Computed values

At the r2SCAN+rVV10 level, the reaction O-H* + HfI4 → O-HfI3* + HI at a full inhibitor layer of acetic acid (bound by AcOH + OH* → C2H3O2* + H2O; 3.4 per nm²), less one molecule per cell, on OH-terminated amorphous SiO₂ (4.1 OH nm⁻²) (in-plane cell area 1.45 nm²) (remark: not checked against measurements; an unconfirmed saddle; one patch of a glass that a learned potential made; the slab has a lower form) shows a transition-state energy referenced to the reactants at infinite separation of -0.79 eV, an Ea from the adsorbed state of 0.59 eV and a shift of the transition-state energy by the inhibitor, inhibited less uninhibited surface, each at its best site of 0.01 eV.